Simulation summary

Si(110):H with a single H on every topmost Si atom, surface Si atom (bonded to 3 Si, and to O and Ru of the adsorbate; 2.0 Å below the adsorbate-free surface's top heavy atom) beside reacted RuO4 (split into HO3Ru (with H from the slab, on Si) and O (on Si)), θ = 0.80 nm⁻² by r2SCAN on r2SCAN+rVV10 geometries (remark: other products may be lower) => ground-state QTAIM charge of Si 1.01 e, Bader charge of Si with the core hole (hole charge included) 0.03 e
β-Si3N4 [P63/m], Hf on Si's site next to Si on N's site, charge +3, on the N site with 3 Si at 1.73 to 1.74 Å by r²SCAN (remark: the vacancy's electrons may be shared out unevenly) => avg. Bader charge (2 Si sites, 2.0 Å from defect center) 2.10 e, avg. Bader charge (4 N sites, 2.5 Å from defect center) -2.27 e, net Bader charge of one silicon atom located 2.7 Å from the centre of the defect 3.04 e, net Bader charge of one silicon atom located 3.0 Å from the centre of the defect 3.06 e, avg. Bader charge (2 N sites, 3.1 Å from defect center) -2.31 e, avg. Bader charge (2 N sites, 3.3 Å from defect center) -2.29 e